Computed values

formula, system, functional, remark, result
hydroxylated m-ZrO2(-111) surface (4.5 bridging OH/nm²), "Mo(CO)6 adsorbed, surface cell area 1.33 nm²", transition-state theory on r2SCAN+rVV10, not checked against measurements, Arrhenius desorption activation energy of the intact molecule at 250 °C 0.61 eV; base-10 logarithm of the Arrhenius A factor for non-dissociative desorption in s⁻¹ at 250 °C 17.0; log10 of the first-order rate constant for molecular desorption in s⁻¹ at 150 °C 9.8; log10 of the first-order rate constant for molecular desorption in s⁻¹ at 250 °C 11.2; log10 of the first-order rate constant for molecular desorption in s⁻¹ at 350 °C 12.1; log10 of the first-order rate constant for molecular desorption in s⁻¹ at 450 °C 12.7
bare Pt(111), "one impact of a neutral 6.8 eV Xe atom, incident at 45° from the normal, on a line that passes 1.08 Å from Pt at the top and 1.87 Å from Pt at the top, slab at 0 K, depths below the host's highest atom, negative above it", r2SCAN molecular dynamics, "one trajectory, not a mean", E_kin of the slab at 129.6 fs 0.92 eV; E_kin of the slab at 135.6 fs 1.24 eV; E_kin of the slab at 193.4 fs 1.14 eV; E_kin of the slab at 247.1 fs 0.74 eV; E_kin of the slab at 273.9 fs 0.87 eV; E_kin of the slab at 327.8 fs 1.38 eV
aqueous [Ta(O2)(OH)5]²⁻, "distorted pentagonal bipyramidal, singlet, ligand bound by 2 O; ligand, in any protonation state: peroxide", ωB97M-V/SMD//B3LYP-D4 with no outer waters, -, HOMO level -8.753 eV; E(LUMO) (may correspond to a diffuse state) 0.984 eV; ΔG_solv (implicit solvent) -923.2 kJ/mol; dipole moment relative to the centre of mass 6.47 D
wurtzite GaN with Er on 50% of the cation sites, "stress-free, one quasi-random Ga24Er24N48 cell", DFT-HSE06, not checked against measurements, "low-frequency dielectric constant for E ⊥ c, clamped cell 11.36; ε_33^S (static) 15.29"
amorphous In-Ga-Zn oxide (In:Ga:Zn = 1:3:2), "O atom (bonded to 3 Ga at 1.86 to 1.99 Å), defect-free, quenched sample 3", DFT-r2SCAN, such values missed their lab check; a learned potential made the glass, NQCC C_Q for ¹⁷O 4.69 MHz; η (EFG) 0.10
electron-impact fragmentation of SnClI2 gas into the cation SnClI⁺ and the atomic anion I⁻, -, r2SCAN-D4//ωB97X-D3(BJ), not checked against measurements, thermodynamic threshold energy at 0 K 7.19 eV
NH3 adsorbed on Ru(0001) precovered with 1.3 chd per nm², "1.59 nm² cell, chd: 1,3-cyclohexadiene", rev-vdW-DF2, this method missed its lab check on clean surfaces; the search may have missed a lower arrangement of the layer; the clean surface's cell may differ in width, coverage-induced change in adsorption energy from the clean surface (positive if weaker) 0.19 eV
near-surface F out-diffusion in Mo(110), "the most weakly bound atom of an adsorbed layer of 5.3 F atoms/nm² (3 per cell), with the others left on the surface, from its most stable site 2.15 to 4.3 Å deep to that on the surface", rev-vdW-DF2 + harmonic transition-state theory, not checked against measurements; the saddle leads to a state with another adatom moved, lg(k/s⁻¹) at 200 °C 5.4; lg(k/s⁻¹) at 300 °C 6.7; lg(k/s⁻¹) at 400 °C 7.7
intermediate minimum on the potential energy surface for the gas-phase ligand exchange Ga(C2H5)3 + AlH3 → GaH(C2H5)2 + AlH2(C2H5), "S = 0, new bonds formed and old bonds not yet broken", ωB97X-D3(BJ), -, entropy relative to the separated reactants at 298 K and 1 bar -163.7 J/(mol K); r(Ga–Al) for the extra bond linking the two reactants 2.57 Å; Ga-Al Mayer bond order (extra bond between the reactants) 0.28; q_Hirshfeld (first reactant fragment) 0.11 e
gas-phase dissociative electron attachment e⁻ + NbCl4(SMe) → NbCl3(SMe)⁻ + Cl, -, B2GP-PLYP-D3(BJ)//ωB97X-D3(BJ), not checked against measurements, thermodynamic threshold energy at 0 K 1.06 eV
gas-phase dissociative electron attachment e⁻ + GeCl3(OEt) → GeCl3 + OEt⁻, -, B2GP-PLYP-D3(BJ)//ωB97X-D3(BJ), not checked against measurements, thermodynamic threshold energy at 0 K 2.12 eV
"process e⁻ + Nb(NH2)2 → Nb(NH2) + NH2⁻ (dissociative attachment, gas phase)", -, PBE0-D3(BJ)//ωB97X-D3(BJ), not checked against measurements, thermodynamic threshold energy at 0 K 3.33 eV